* Hf₄C₃N (R-3m): GGA-PBEsol density of states within about 0.2 eV of the Fermi level 0.150 states/eV per atom
* GaInScN₃ (P3m1): GGA-PBEsol bulk modulus 204 GPa
* ZnGeN2 (R-3m), (10-10) surface, 4.3 Å film: r²SCAN surface energy 2.0 J/m²
* HfTi3Si4 (Pm), As substituting for Si (site 7 of 8), 12.5% As: rev-vdW-DF2 density of states within about 0.4 eV of the Fermi level 0.406 states/eV per atom